* Ni₄AuIn₃ in P4/mmm: OFR2 (remark: doubtful: it includes the strain energy of another functional's geometry) formation energy -0.11 eV/atom
* MgCd₃S₂Se₂ in Fmm2: GGA-PBEsol lowest optical phonon at the zone centre (negative if imaginary) 50.82 cm⁻¹
* Ga₂STe₂ in Cc: r²SCAN static dielectric constant 11.2
* In₂P₂S₂TeSe₅ in P1: r²SCAN mean distance from Te to its nearest neighbour 2.455 Å
* GaAlPBi in Pmm2, on the lattice of GaAlPSb: r²SCAN calculated smallest direct gap 0.205 eV
* LaLu₃O₆ in Pmn2₁, (100) biaxial strain, ε = -1%: HSE06 calculated band gap 3.92 eV
* RuCo₂Ag in P3m1, under an applied pressure of 3 GPa: r²SCAN lowest optical phonon at the zone centre (negative if imaginary) 65.83 cm⁻¹
* InGa6P7 in R3m: r2SCAN+D3(BJ)-ATM formation energy -0.48 eV/atom
* Hf₃N in P6₃22: GGA-PBEsol volume 17.0 Å³/atom
* Sc₃GaN₄ in Pmmm, (010) biaxial strain, ε = +2.4%: HSE06 calculated smallest direct gap 1.597 eV
* Hf₂TiS₅Se in Cm: optB88-vdW calculated band gap 0.47 eV
* GaN (gallium mononitride), sheared by +4.5% between the [0001] and [1-100] axes: GFN1-xTB (tight binding) energy relative to the unstrained cell 3.455 meV/atom, shear stress 1.893 GPa
* VB₃ in C2/m: r2SCAN+rVV10 formation energy -0.56 eV/atom
* Zr₄NiSi in I422: GGA-PBEsol formation energy -0.56 eV/atom
* LuSnSbTe₄ in R3m: optB88-vdW (remark: doubtful: it includes the strain energy of another functional's geometry) formation energy -0.60 eV/atom
* AcCuTeO₆ in P312, sheared by +3.6% between the [11-20] and [0001] axes: PBEsol+SOC largest spin moment on one atom 0.888 μB, largest orbital moment on one atom, in size 0.080 μB
* AlGaB2Sb3As in Pm: SevenNet-l3i5 (machine-learned potential) volume 22.5 Å³/atom
* Co4Ti3Fe in Im-3m: GGA-PBEsol elastic constant C44 54.44 GPa, largest spin moment on one atom 2.471 μB, Poisson's ratio (Hill average) 0.447
* Fr₂Ga₂Bi₂O in C2/m: PET-MAD-S 1.6 (machine-learned potential) lowest optical phonon at the zone centre (negative if imaginary) 33.99 cm⁻¹
* Hg₃S₂Te in I-4m2: PET-OMat-S (machine-learned potential) volume 30.1 Å³/atom
* K₄Cu₄SeS₃ in Imm2: HSE06 lowest optical phonon at the zone centre (negative if imaginary) 57.57 cm⁻¹
* BaCdTe₂ in I-4m2: r²SCAN (remark: without LO-TO splitting) highest zone-center phonon frequency 141 cm-1
* In₃P₂ in R-3m, fixed In₃As₂ cell: r²SCAN (remark: without LO-TO splitting) highest zone-center phonon frequency 202 cm-1
* Sc₂Ge₂S₇ in C2/m: r²SCAN formation energy -1.05 eV/atom